First-principles data

Compound, Symmetry, Case, Functional, Remark, Result
"V_N near the interface of SiO2 and Si3N4, with SiO2 on top", -, "3-coordinated site (all Si) in amorphous Si3N4, 0.7 Å away from interface 1", HSE06 hybrid DFT, one site in one model; a metastable level; the defect moves or rebonds away from this site; this method missed its lab check, (+1/0) charge transition level above the a-Si3N4 VBM 3.44 eV; E_CBM(a-Si3N4) − ε(+1/0) 1.00 eV; (+1/0) charge transition level above the a-SiO2 VBM 5.86 eV; E_CBM(a-SiO2) − ε(+1/0) 1.61 eV
free pair of neutral hafnium and lead atoms, -, "head-on approach along the lowest potential curve found, at the stated c.m. energy", scalar-relativistic MP2, "not checked against measurements; lacks spin-orbit coupling, which matters here", minimum approach distance at an energy of 1 eV 2.067 Å; minimum approach distance at an energy of 3 eV 1.981 Å; minimum approach distance at an energy of 10 eV 1.803 Å; minimum approach distance at an energy of 30 eV 1.573 Å; minimum approach distance at an energy of 100 eV 1.283 Å
(111) surface of TiN with a full oxygen overlayer where the next nitrogen layer would lie and hydrogen on every third oxygen atom, -, "F atom (bonded to Hf; accepting an H bond from O; one of 3 alike) of intact adsorbed HfF4, areal coverage of 1.08 per square nanometer", RPBE ΔSCF on r²SCAN+rVV10 geometries, "its lab check passed, but had no case like this; an idealized termination", BE(F 1s) relative to the Fermi edge with single-line experimental calibration 685.97 eV
non-crystalline In-Ga oxide of metal composition In:Ga = 1:1, -, "10 non-hydroxyl O atoms (those within 4 Å of the defect) at interstitial H (charge -1; as a hydroxyl; nearest metals Ga at 2.4 Å, In at 2.6 Å, In at 2.7 Å, Ga at 2.8 Å and Ga at 2.9 Å)", r2SCAN meta-GGA, "not checked against measurements; a learned potential made the glass; the structure isn't a minimum in HSE06; metals trap two of the electrons, and in HSE06 such forms are almost never as stable as charge +1; includes a lasting rearrangement of the glass; without the cell's charged background, about 0.2 eV higher per unit of positive charge", "mean O 1s binding energy shift in the initial-state approximation, relative to the same atoms without the defect 0.02 eV"
HZO, "Pc, No. 7", "Al_Zr–H_i, polar orthorhombic phase, Hf and Zr in alternate (001) planes, charge 0, atom: Al with 6 O at 1.88 to 2.02 Å, part of the defect", r2SCAN meta-GGA, -, ground-state partial charge on aluminum from Bader analysis 2.52 e
adsorbed N(CH3)2 layer on Si-terminated h-MoSi2(10-11), -, surface cell area 1.07 nm², RPBE//rev-vdW-DF2, not checked against measurements; the surface itself rearranges, "mean energy of formation per adspecies at a surface density of 3.7 nm⁻², relative to CH4(g), NH3(g) and H2(g) 2.37 eV; mean energy of formation per adspecies at a surface density of 4.7 nm⁻², relative to CH4(g), NH3(g) and H2(g) 2.49 eV; mean energy of formation per adspecies at a surface density of 5.6 nm⁻², relative to CH4(g), NH3(g) and H2(g) 2.81 eV; mean energy of formation per adspecies at a surface density of 6.6 nm⁻², relative to CH4(g), NH3(g) and H2(g) 3.33 eV"
F_1/α-Al2O3(0001) (adatom on the bare support), -, -, transition-state theory on HSE06//r²SCAN+rVV10 with r²SCAN+rVV10's prefactor, the same calculation in r2SCAN+rVV10 missed its lab check on barriers, hopping rate per path in the easiest direction at 25 °C 3.1e-22 s⁻¹; hopping rate per path in the easiest direction at 100 °C 2.6e-15 s⁻¹; hopping rate per path in the easiest direction at 250 °C 2e-07 s⁻¹; hopping rate per path in the easiest direction at 400 °C 0.0049 s⁻¹
RuCl4* on Ru(0001), -, -, optB88-vdW//rev-vdW-DF2, the same calculation in rev-vdW-DF2 missed its lab check on binding energies, harmonic free energy of adsorption at 10 Pa and 200 °C -4.60 eV; harmonic free energy of adsorption at 10 Pa and 300 °C -4.32 eV; harmonic free energy of adsorption at 10 Pa and 400 °C -4.03 eV
"F⁻ formation from gaseous TaF2(NH2) by electron-induced ion-pair dissociation, leaving TaF(NH2)⁺", -, -, B2GP-PLYP-D3(BJ)//ωB97X-D3(BJ), not checked against measurements; a ground state's spin is unsure, 0 K thermochemical threshold energy 10.44 eV
zincblende silicon carbide, -, "Mo_C, 1E20 defects/cm3 of charge +2, Mo relaxes away from the ideal site, phonon scattering by carriers not included", r²SCAN + T-matrix and Boltzmann transport, this method missed its lab check on dopants that give free carriers; the defect's scattering is probably a little low, ⟨τ_ph-def⁻¹⟩ at 2 THz (IFC perturbation only) 0.42 ns⁻¹; ⟨τ_ph-def⁻¹⟩ at 3 THz (IFC perturbation only) 2.9 ns⁻¹; ⟨τ_ph-def⁻¹⟩ at 4 THz (IFC perturbation only) 19 ns⁻¹; ⟨τ_ph-def⁻¹⟩ at 6 THz (IFC perturbation only) 180 ns⁻¹; ⟨τ_ph-def⁻¹⟩ at 8 THz (IFC perturbation only) 160 ns⁻¹; ⟨τ_ph-def⁻¹⟩ at 12 THz (IFC perturbation only) 130 ns⁻¹
non-crystalline In-Ga oxide of metal composition In:Ga = 3:1, -, "O atom (bonded to 3 In and 1 Ga; to 3 In without the defect; 3.04 Å from the defect) at an O vacancy holding one H (charge -1; as H on metal; the missing O was bonded to 3 In and 1 Ga; nearest metals In at 2.1 Å, Ga at 2.2 Å, In at 2.5 Å, In at 2.7 Å and In at 3.7 Å)", r2SCAN meta-GGA, "such values missed their lab check; a learned potential made the glass; it may ionize in a larger cell; metals trap two of the electrons, and in HSE06 such forms are almost never as stable as charge +1", ¹⁷O NMR quadrupolar coupling parameter C_Q -2.88 MHz; electric field gradient asymmetry parameter 0.48
(101)-oriented α-cristobalite SiO2 with a single-silanol surface concentration of 4.9 × 10¹⁴ cm⁻², -, "Ir atom (in C8H12Ir; bonded to 4 C, and to 2 O of the surface) of the adsorbed product of the step O-H* + Ir(EtCp)(cod) → O-Ir(cod)* + EtCpH (cod = 1,5-cyclooctadiene), areal coverage of 0.61 per square nanometer", HSE06 ΔSCF on r²SCAN+rVV10 geometries, "its lab check passed, but had no case like this; its calibration, in a metal, may not carry over; the product may have lower forms; less sure for a transition metal in a compound", "Ir 4f7/2 binding energy (referenced to the vacuum level of the adsorbate-free surface, calibrated to one measured line) 66.43 eV"
breakdown of SiI2(CH3)2 already adsorbed on molybdenum (110) into SiI2CH3* and CH3*, -, -, rev-vdW-DF2, not checked against measurements, "surface reaction energy ΔE, each adsorbate in its own cell -0.40 eV"
nickel monoaluminide, "Pm-3m, No. 221", "step along [1-10] on the (110) surface, vicinal (3 3 -1), terrace width = 8.6 Å, step height = 1 layer, unreconstructed, minimum-energy edge termination (PBEsol, midpoint μ), CN_min = 7 (Al), Al excess vs bulk + terraces = 0.5 atoms/period", DFT (PBEsol), such dipoles came out smaller than the few measured ones, dipole moment per step-edge period μ_step (positive for a work function decrease) 0.212 D
NH* dissociation to H* and N* on the Co/Si-terminated CoSi(100) surface, -, -, harmonic transition-state theory on r²SCAN+rVV10//rev-vdW-DF2, the same calculation in rev-vdW-DF2 missed its lab check on barriers; the slab's lower magnetic state isn't used, log10 k_f(200 °C) in s⁻¹ -0.6; log10 k_f(300 °C) in s⁻¹ 1.8; log10 k_f(400 °C) in s⁻¹ 3.6
amorphous InGaZnO4 (a-InGaZnO4), -, "O atom (bonded to 1 In, 2 Ga and 1 Zn; 3.76 Å from the defect) at an O vacancy (charge 0; the missing O was bonded to 1 In, 1 Ga and 1 Zn; nearest metals In at 1.8 Å, Zn at 1.9 Å, Ga at 2.3 Å, In at 2.9 Å and In at 3.5 Å)", LAK on r²SCAN geometries, such values missed their lab check; a learned potential made the glass, ¹⁷O NMR quadrupolar coupling parameter C_Q -3.08 MHz
"surface reaction AlClF2_ads → AlF2_ads + Cl_ads on IrAl(110), Al/Ir termination", -, -, optB88-vdW//rev-vdW-DF2, the same calculation in rev-vdW-DF2 missed its lab check; an earlier saddle may be higher, activation barrier relative to the adsorbed reactant 0.49 eV; E_TS − E(gas-phase reactant) -1.82 eV
non-crystalline In-Ga oxide of metal composition In:Ga = 1:5, -, "Ga atom (bonded to 5 O; 3.56 Å from the defect) at an O vacancy holding one H (charge -1; as H on metal; the missing O was bonded to 3 Ga; nearest metals Ga at 2.1 Å, Ga at 2.2 Å, Ga at 2.3 Å, Ga at 3.1 Å and Ga at 3.7 Å)", r2SCAN meta-GGA, "such values missed their lab check; a learned potential made the glass; metals trap two of the electrons, and in HSE06 such forms are almost never as stable as charge +1; includes a lasting rearrangement of the glass", ⁷¹Ga NMR quadrupolar coupling parameter C_Q 20.0 MHz; electric field gradient asymmetry parameter 0.82
LiF(100), -, "ligand transfer F* + Al(CH3)3 → CH3* + AlF(CH3)2, which hands CH3 to a top Li atom (originally bonded to 5 F), 1.18 nm² cell", rev-vdW-DF2//r²SCAN+rVV10, not checked against measurements, "adsorption energy of the reactant in the initial state, negative when bound -0.97 eV"
non-crystalline In–Ga–Zn oxide with [In]:[Ga]:[Zn] = 2:1:1, -, "Ga atom (bonded to 5 O; 3.32 Å from the defect) at interstitial H (charge -1; as H on metal; nearest metals Zn at 1.7 Å, Zn at 1.8 Å, In at 2.1 Å, In at 3.1 Å and In at 3.3 Å)", HSE06 on r²SCAN geometries, such values missed their lab check; a learned potential made the glass; usually not the lowest form at this charge, ⁷¹Ga NMR quadrupolar coupling parameter C_Q 11.1 MHz
non-crystalline In-Ga oxide of metal composition In:Ga = 2:1, -, "In atom (bonded to 6 O; 3.83 Å from the defect) at interstitial H (charge -1; as H on metal; nearest metals Ga at 1.8 Å, In at 1.8 Å, In at 2.9 Å, Ga at 3.0 Å and Ga at 3.3 Å)", r2SCAN meta-GGA, "not checked against measurements; a learned potential made the glass; usually not the lowest form at this charge; without the cell's charged background, about 0.2 eV higher per unit of positive charge; with the core hole its sign may differ", In 1s XPS binding energy shift (initial-state approximation) referenced to the mean of all In sites in the defect-free film -0.06 eV; change in the atom's initial-state In 1s binding energy on introducing the defect -0.01 eV
interstitial hydrogen close to the interface between Al2O3 and GaN(0001), -, "interface 2: amorphous Al2O3 on the (000-1) N-terminated face of GaN, site 4.6 Å into the Al2O3, bonded to 1 O at q = +1, to 1 Al at q = -1", HSE06 hybrid DFT, one site in one model; its depth differs with its charge, "integrated spin density in charge state +1 0.00 Bohr magnetons; shortest bond length of the H atom, to O, charge state +1 0.971 Å; IAO partial charge on H (charge state +1) 0.39 e"
polar orthorhombic (Pca21) HfO2 with Nd on 6.25% of the cation sites and compensating vacancies on 1.56% of the O sites, -, "(111) film at -2% biaxial strain, one quasi-random Hf30Nd2O63 cell, single domain, axis 1 the long one and 3 along the polarization as counted from fluorite", r²SCAN+rVV10, not checked against measurements, elastic tensor component C11 415 GPa; elastic tensor component C22 403 GPa; elastic tensor component C33 399 GPa; elastic tensor component C23 139 GPa; elastic tensor component C13 138 GPa; elastic tensor component C12 172 GPa
an O vacancy with added S near the interface of amorphous Al2O3 on amorphous InGaZn4O7, -, 0.2 Å into the amorphous Al2O3 from interface 1, TASK, one site in one model; a metastable level in HSE06; the glass itself may hold the carrier; the same calculation in HSE06 missed its lab check, (+2/+1) charge transition level above the a-InGaZn4O7 VBM 0.97 eV
"O-O dimer formed by self-trapped holes (peroxide, defect charge +2) in an amorphous oxide with cation ratio In:Ga:Zn = 2:1:2", -, "on atoms within a few Å of an O site at the top of the valence band, originally bonded to Zn at 1.91 Å, Zn at 1.95 Å, In at 2.04 Å, Zn at 2.22 Å", HSE06 (relaxed in HSE06), "a learned potential made the glass; not checked against measurements, and a related check on crystals missed; one site in one model", effective correlation energy U_eff -0.18 eV
Cl-terminated Si(001)-(2×1), -, "reaction SiH3(g) + Cl* → SiH3Cl(g) (abstraction by a radical) at a surface Ge atom next to Ge, 2.36 nm² surface cell", HSE06-D3(BJ)//r²SCAN+rVV10 with a ωB97M-V cluster correction, not checked against measurements, "ΔE_ads before reaction (negative if bound) -0.14 eV; reaction energy from separated reactants to separated products -1.15 eV; reaction energy ΔE, separated reactants → adsorbed products (before desorption) -1.46 eV; product desorption energy 0.31 eV"
"β-Si3N4 (0001) surface with NH2 and NH densities of 6.0 and 6.0 nm⁻², respectively", -, "reaction N-AlMe(OiPr)* + NH3 → N-Al(NH2)(OiPr)* + CH4 (co-reactant's ligand exchange; following N-H* + AlMe2(OiPr) → N-AlMe(OiPr)* + CH4; the grafted Al is bonded to one N and two NH2 of the surface), 1.50 nm² surface cell", r²SCAN+rVV10, not checked against measurements, "ΔE_ads before reaction (negative if bound) -0.37 eV; reaction energy from separated reactants to separated products -0.90 eV; reaction energy ΔE, separated reactants → adsorbed products (before desorption) -1.06 eV; product desorption energy 0.16 eV"
unsupported 10-cation-layer (011) slab cleaved from ferroelectric o-ZrO2 (Pca21), -, "bare slab, polar direction along c, face labels follow the polarization of the bulk-truncated structure", r²SCAN+rVV10, "not checked against measurements; the film left that phase as it relaxed, and what it became depends on the search", cation sublattice layer spacing L7–L8 (L1 at the positive face of the polarization P) 1.296 Å; cation sublattice layer spacing L8–L9 (L1 at the positive face of the polarization P) 2.503 Å; cation sublattice layer spacing L9–L10 (L1 at the positive face of the polarization P) 1.135 Å
gaseous Pt(OAc)2⁻, -, "doublet, anion of: bis(acetato)platinum", ωB97X-D3(BJ), -, distance from the Pt centre to the nearest ligand O atom 2.056 Å; longest Pt–O distance from the central atom to a ligand 2.781 Å; smallest oxygen–platinum–oxygen angle 52 °; θ_max(O–Pt–O) 180 °
F interstitial at the Σ5 (310)[001] symmetric tilt grain boundary in CsCl-type RhAl, -, area per solute atom of 0.84 nm², r2SCAN meta-GGA, not checked against measurements, "E_seg,min (bulk interstitial reference in RhAl, negative = bound) -3.21 eV"
an isolated pair of neutral Na and Hg atoms, -, "lowest electronic state found, classical scattering by the repulsive part of the potential, by centre-of-mass energy", scalar-relativistic CCSD(T), not checked against measurements, elastic momentum-transfer cross section Q_m at 100 eV 3.93 Å²; elastic momentum-transfer cross section Q_m at 300 eV 2.34 Å²; elastic momentum-transfer cross section Q_m at 1000 eV 1.19 Å²
gas-phase reaction Mn(EtCp)2 + NH3 → Mn(EtCp)(NH2) + EtCpH, -, -, r²SCAN-D4//PBE0-D3(BJ), not checked against measurements; the functionals disagree widely; a ground state's spin is unsure, enthalpy change of the reaction at 298 K 100.2 kJ mol⁻¹